DFT results

scalar-relativistic ωB97M-V gives an isolated pair of neutral Al and Ta atoms (lowest electronic state found, relative to the separate atoms) (remark: not checked against measurements; lacks spin-orbit coupling, which matters here) an interaction energy at a separation of 1.5 Å of 13.91 eV, an interaction energy at a separation of 1.6 Å of 9.153 eV, an interaction energy at a separation of 1.8 Å of 3.410 eV, an interaction energy at a separation of 2 Å of 0.770 eV, an interaction energy at a separation of 2.2 Å of -0.812 eV and an interaction energy at a separation of 2.4 Å of -1.589 eV.
scalar-relativistic CCSD(T) predicts that the Ne–In pair (neutral atoms, isolated) (ΔE = E_pair − ΣE_atom, lowest electronic state identified) (remark: not checked against measurements) has an interaction energy at a separation of 1.8 Å of 2.898 eV, an interaction energy at a separation of 2 Å of 1.421 eV, an interaction energy at a separation of 2.2 Å of 0.720 eV, an interaction energy at a separation of 2.4 Å of 0.367 eV, an interaction energy at a separation of 2.6 Å of 0.183 eV and an interaction energy at a separation of 2.8 Å of 0.087 eV.
scalar-relativistic LDA gives the C–K pair (neutral atoms, isolated) (ΔE = E_pair − ΣE_atom, lowest electronic state identified) (remark: not checked against measurements) an interaction energy at a separation of 0.35 Å of 784.9 eV, an interaction energy at a separation of 0.4 Å of 564.3 eV, an interaction energy at a separation of 0.45 Å of 420.7 eV, an interaction energy at a separation of 0.5 Å of 323.5 eV, an interaction energy at a separation of 0.6 Å of 199.9 eV and an interaction energy at a separation of 0.7 Å of 120.0 eV.
scalar-relativistic LDA gives the I–Lu pair (neutral atoms, isolated) (ΔE = E_pair − ΣE_atom, lowest electronic state identified) (remark: not checked against measurements) an interaction energy at a separation of 1.5 Å of 38.23 eV, an interaction energy at a separation of 1.6 Å of 25.01 eV, an interaction energy at a separation of 1.8 Å of 9.046 eV, an interaction energy at a separation of 2 Å of 1.220 eV, an interaction energy at a separation of 2.2 Å of -2.549 eV and an interaction energy at a separation of 2.4 Å of -4.220 eV.
scalar-relativistic ωB97M-V gives the S–Zr pair (neutral atoms, isolated) (ΔE = E_pair − ΣE_atom, lowest electronic state identified) (remark: not checked against measurements) an interaction energy at a separation of 0.5 Å of 1212.8 eV, an interaction energy at a separation of 0.6 Å of 691.3 eV, an interaction energy at a separation of 0.7 Å of 428.8 eV, an interaction energy at a separation of 0.8 Å of 277.9 eV, an interaction energy at a separation of 0.9 Å of 180.9 eV and an interaction energy at a separation of 1 Å of 116.9 eV.
scalar-relativistic ωB97M-V gives the Ge–Ir pair (neutral atoms, isolated) (ΔE = E_pair − ΣE_atom, lowest electronic state identified) (remark: not checked against measurements; lacks spin-orbit coupling, which matters here) an interaction energy at a separation of 1 Å of 187.3 eV, an interaction energy at a separation of 1.1 Å of 117.1 eV, an interaction energy at a separation of 1.2 Å of 72.24 eV, an interaction energy at a separation of 1.3 Å of 43.86 eV, an interaction energy at a separation of 1.4 Å of 25.74 eV and an interaction energy at a separation of 1.5 Å of 14.16 eV.
scalar-relativistic ωB97M-V predicts that the He–Br pair (neutral atoms, isolated) (ΔE = E_pair − ΣE_atom, lowest electronic state identified) (remark: not checked against measurements) has an interaction energy at a separation of 0.7 Å of 62.39 eV, an interaction energy at a separation of 0.8 Å of 38.71 eV, an interaction energy at a separation of 0.9 Å of 25.26 eV, an interaction energy at a separation of 1 Å of 17.29 eV, an interaction energy at a separation of 1.1 Å of 12.06 eV and an interaction energy at a separation of 1.2 Å of 8.500 eV.
scalar-relativistic ωB97M-V gives an isolated neutral Na–Na atom pair (ΔE = E_pair − ΣE_atom, lowest electronic state identified) (remark: not checked against measurements) an interaction energy at a separation of 1.4 Å of 5.644 eV, an interaction energy at a separation of 1.5 Å of 3.802 eV, an interaction energy at a separation of 1.6 Å of 2.597 eV, an interaction energy at a separation of 1.8 Å of 1.181 eV, an interaction energy at a separation of 2 Å of 0.386 eV and an interaction energy at a separation of 2.2 Å of -0.121 eV.